Calculated properties

## C on Te's site beside a vacancy of Te in the same plane in free-standing monolayer 2H-MoTe2
HSE06 hybrid DFT results
remark: may be a broken-symmetry spin state; such sites, shapes and spins missed their lab check
total spin magnetization for charge state -1: 1 μ_B
total spin magnetization for charge state -2: 0.0 μ_B

## interstitial hydrogen near the interface of a HfO2/SiO2 stack on Si0.5Ge0.5(001) strained to the Si lattice, depth 1.3 Å into a-SiO2 above interface 1, the upper Si0.5Ge0.5(001) face, Si coordination 1 at charge +1 and 1 at charge -1
HSE06 hybrid DFT results
remark: one site in one model; its rebonding leaves an atom further out short of a bond
total spin magnetization in charge state 0: 1 μ_B
shortest bond distance from the H atom, to a neighbouring Si, charge state 0: 1.476 Å
IAO charge on the hydrogen atom (q = 0): -0.16 e
highest Hirshfeld atomic spin density, on Ge, q = 0: 0.43 μ_B